First-principles data

crystal & space group & case & theory & remark & result \\
\hline
Ni3Al4 & C2/m & +1% strain applied along the [010] axis & MEAM (force field) & doubtful: it relaxed to a cell whose proportions differ from the given one's by over 8% & E(ε) − E(0) 0.528 meV atom⁻¹; axial stress under uniaxial loading (tensile positive) 1.216 GPa \\
AgCoSbF6 & P42nm & - & r2SCAN & - & highest spin magnetic moment among all atomic sites 2.750 Bohr magnetons \\
rock-salt ZrN & Fm-3m & - & optB86b-vdW & - & mean density of states in a window of roughly ±0.2 eV centred on E_F 0.329 states/eV per atom; avg. Fermi velocity v_F 10.25 10⁵ m/s \\
HfTa2TiSi4 & Pmmm & at a pressure of 15 GPa & PBEsol & - & longest Ta–neighbour distance in the first coordination sphere 2.920 Å; relative change in volume ΔV/V_0 -7.680 % \\